DFT results

Formula, Space group, Functional, Total magnetic moment per atom [μB per atom]
intermetallic Hf3Bi2, "I4/mmm, No. 139", optB86b-vdW, 0.00